{"formula": "amorphous InGaZnO4 (a-InGaZnO4)", "case": "In atom (bonded to 5 O; 3.38 Å from the defect) at an O vacancy (charge +2; the missing O was bonded to 1 Ga and 2 Zn; nearest metals Zn at 1.9 Å, Ga at 2.1 Å, Zn at 2.6 Å, Zn at 2.8 Å and Zn at 3.3 Å)", "xc": "HSE06 on r²SCAN geometries", "remark": "such values missed their lab check, which had only other elements; a learned potential made the glass", "C_Q (e²qQ/h) of ¹¹⁵In [MHz]": -181}